{"formula": "RbYHf2O6", "sg": "P21/c", "xc": "r2SCAN+rVV10", "average volume per atom [Å^3/atom]": 14.1}
{"formula": "Zr2Ni2Sn", "sg": "P42/mnm", "case": "(112) surface, no spin", "xc": "r²SCAN", "vacuum work function [eV]": 3.91}
{"formula": "Al1 Ni1 O4 Sc1", "sg": "P4_122", "xc": "r2SCAN+U", "average volume per atom [Å^3/atom]": 10.4}
{"formula": "Cd29 In2 S8 Se24", "sg": "P-42m", "xc": "r2SCAN+rVV10", "density [g/cm^3]": 5.36, "formation energy with respect to competing phases [meV/atom]": 28, "E_coh [eV/atom]": 2.83}
{"formula": "N10 Y2 Zr7", "sg": "P6_3/mmc", "xc": "r²SCAN", "G-modulus [GPa]": 109, "Young's modulus of elasticity [GPa]": 278}
{"formula": "Hf5BN4", "sg": "I4/m", "case": "(001) surface", "xc": "r²SCAN", "vacuum work function [eV]": 2.60}
{"formula": "Ag2 Cd1 Ge1 Se4", "sg": "I-4", "case": "(110) face", "xc": "the study of adsorption in HSE06 (starting from r2SCAN+rVV10's structures)", "oxygen adsorption energy calculated with the HSE06 hybrid functional [eV]": 2.21, "sulfur adsorption energy calculated with the HSE06 hybrid functional [eV]": 0.67, "difference in adsorption energies (O minus S) at the HSE06 level [eV]": 1.54}
{"formula": "Bi1 Th1 Zr1", "sg": "P4/nmm", "xc": "r2SCAN+rVV10", "bulk elastic modulus [GPa]": 95}
{"formula": "B4 Ti3 Tl2", "sg": "R-3m", "xc": "r²SCAN", "density [g/cm^3]": 8.50, "E_coh [eV/atom]": 5.45, "DOS(E_F) [per eV per atom]": 0.474}
{"formula": "Cd5 Te8 Tl2", "sg": "I-4m2", "xc": "r2SCAN+rVV10", "average volume per atom [Å^3/atom]": 35.3}
{"formula": "PrEr3S6", "sg": "P21/m", "xc": "r²SCAN", "remark": "4f moments left out", "net magnetic moment μ [μ_B/atom]": 0.00}
{"formula": "Y2ZnTe4", "sg": "Pnma", "xc": "r2SCAN+rVV10", "bulk elastic modulus [GPa]": 44}
{"formula": "Ag3CdO4", "sg": "Pm-3n", "xc": "r²SCAN", "ΔH_f [eV/atom]": -0.39}
{"formula": "N4 Sc3 Zr1", "sg": "Cmmm", "xc": "r²SCAN", "bulk elastic modulus [GPa]": 226}
{"formula": "Al3 Au2 Co1 Re1", "sg": "Cmcm", "xc": "r²SCAN", "ΔH_f [eV/atom]": -0.29}
{"formula": "Cs1 Cu1 Na1 Se2 Ta1 Te2", "sg": "Ama2", "xc": "HSE", "calculated minimum vertical gap between the valence and conduction bands [eV]": 2.26, "calculated band gap with SOC [eV]": 2.23}
{"formula": "C8 Hf7 W1", "sg": "Fm-3m", "case": "(100) face", "xc": "r²SCAN", "surface energy γ [J/m^2]": 1.73}
{"formula": "Mn15 S15 Sr1 Te1", "sg": "R3m", "xc": "HSE", "density [g/cm^3]": 4.22, "formation energy with respect to competing phases [meV/atom]": 87}
{"formula": "Mg1 O3 Zr1", "sg": "R3c", "xc": "r²SCAN", "density [g/cm^3]": 4.73, "E_coh [eV/atom]": 6.57}
{"formula": "Pd1 Sr3", "sg": "Pnma", "xc": "r2SCAN+rVV10", "mean specific surface energy of the Wulff polyhedron [J/m^2]": 0.54, "area fraction of the dominant facet family in the Wulff shape [%]": 27, "ECS flatness": 1.15, "elongation of the crystal's equilibrium form": 1.17, "Wadell sphericity of the Wulff polyhedron": 0.95, "formation energy at a particle size of 5 nm [eV/atom]": -0.161}
{"formula": "Ca2 Mo1 N1 O5 Y1", "sg": "Cmc2_1", "xc": "r²SCAN", "density [g/cm^3]": 4.14, "formation energy with respect to competing phases [meV/atom]": 39, "E_coh [eV/atom]": 6.07}
{"formula": "ordered In0.5Ga0.5N", "sg": "C222", "xc": "r²SCAN", "average volume per atom [Å^3/atom]": 13.3}
{"formula": "MgSnF6", "sg": "R-3", "xc": "DD-r2SCANH with spin-orbit coupling", "calculated energy gap [eV]": 11.97}
{"formula": "B16 Cd2 Pb1 Ti10", "sg": "P3m1", "xc": "r²SCAN", "average volume per atom [Å^3/atom]": 10.4}
{"formula": "B1 Cu1 S2", "sg": "I-42d", "case": "H_i defect", "xc": "r2SCAN+rVV10, against HSE06's band edges", "defect donor level below the conduction band edge [eV]": 1.61, "acceptor charge transition level referenced to the VBM [eV]": 1.13, "deepest defect transition level, from the nearer of the VBM and CBM [eV]": 1.13}
{"formula": "Cs4 Hf1 O4", "sg": "Ibam", "xc": "r2SCAN+rVV10", "ΔH_f [eV/atom]": -2.20}
{"formula": "Ba3 Nb2 O12 Sr1 Zr2", "sg": "R-3", "xc": "r²SCAN", "density [g/cm^3]": 5.90, "formation energy with respect to competing phases [meV/atom]": 104, "E_coh [eV/atom]": 6.56}
{"formula": "Au1 Ti1 W2", "sg": "P4/nmm", "xc": "r²SCAN", "average volume per atom [Å^3/atom]": 16.1}
{"formula": "C1 Hf2 S2", "sg": "P-3m1", "xc": "r2SCAN+rVV10", "net magnetic moment μ [μ_B/atom]": 0.00}
{"formula": "Al6 Os4 Si1 Zn1", "sg": "P2", "xc": "DD-r2SCANH with spin-orbit coupling", "E_g^dir − E_g (DD-r2SCANH) [eV]": 0.38}
{"formula": "Co4 Cs1 Ge2 P2 Th1", "sg": "P4/mmm", "xc": "r²SCAN", "remark": "the magnetic order is undecided", "largest local moment [μ_B]": 1.11, "μ_0M [T]": 0.28, "magnitude of the spin polarisation P at the Fermi energy [%]": 45, "lowest energy among non-FM spin configurations, referenced to FM [meV per magnetic atom]": 0.0}
{"formula": "KLaMg4Zn12N12", "sg": "P312", "xc": "r2SCANh", "density [g/cm^3]": 5.81}